MgAu5Al (P4/mmm), neutral Au-on-Mg antisite, 28-atom cell, from the pure elements / r2SCAN (remark: doubtful) / formation enthalpy 1.7 eV
SrPtCu$_{4}$ (#187), gold dopant on a copper site (AuCu) (6-fold site), on 1 of 24 sublattice sites / r2SCAN / near-Fermi-level density of states (DOS, window half-width ≈ 0.4 eV) 0.279 states/eV per atom
B$_{2}$S$_{2}$O$_{9}$, neutral vacancy on the oxygen sublattice (VO) (site 5 of 5) in a sheet, simulation box of 52 atoms / HSE06 (remark: doubtful) / electron affinity 2.1 eV
Hf$_{4}$NbC$_{5}$ (#12) / TM / near-Fermi-level density of states (DOS, window half-width ≈ 0.4 eV) 0.211 states/eV per atom
FeCoNi$_{3}$(11-20) slab (#160), thickness t = 7.4 Å / PBEsol / magnetic moment per atom 1.3 μ_B/atom
Cu$_{4}$In$_{3}$Sn (#25), mercury dopant on an indium site (HgIn) (site 2 of 3), on 1 of 12 sublattice sites / AM05 / near-Fermi-level density of states (DOS, window half-width ≈ 0.4 eV) 0.311 states/eV per atom
hexagonal magnesium diboride(10-11) slab, thickness t = 6.3 Å / LDA / workfunction 4.0 eV
Cs$_{2}$Cd$_{2}$SPo$_{2}$ (#12), neutral sulfur self-interstitial (S$_\text{i}$), simulation box of 28 atoms / DD-RSH-CAM / calculated largest energy gap near the Fermi level 1.738 eV / calculated HOMO-LUMO energy gap ΔE$_{HL}$ 1.738 eV